DFT results

Within B2GP-PLYP-D3(BJ)//ωB97X-D3(BJ), electron-impact cracking of Ru(C<sub>6</sub>H<sub>6</sub>)(C<sub>4</sub>H<sub>6</sub>) gas to Ru(C<sub>4</sub>H<sub>6</sub>)⁺ + C<sub>6</sub>H<sub>6</sub> + 2e⁻ (ligand: butadiene) (remark: not checked against measurements) is found to have a thermochemical threshold energy at 0 K of 9.88 eV. Within CCSD(T)//ωB97X-D3(BJ), the gas-phase dissociative ionization e⁻ + Cu(PF3) → Cu + PF3⁺ + 2 e⁻ (remark: not checked against measurements) is found to have a thermochemical threshold energy at 0 K of 11.70 eV. the gas-phase dissociative ionization e⁻ + n-C3F7OCH3 → CF3CF2CF2OCH2 + H⁺ + 2 e⁻ (parent molecule: heptafluoropropyl methyl ether) was studied in ωB97M-V//ωB97X-D3(BJ), where its thermochemical threshold energy at 0 K equals 17.73 eV. Within B2GP-PLYP-D3(BJ)//ωB97X-D3(BJ), dissociative ionization of gaseous CaBr by electron impact to give Ca + Br⁺ + 2 e⁻ (remark: not checked against measurements) is found to have a thermochemical threshold energy at 0 K of 15.22 eV.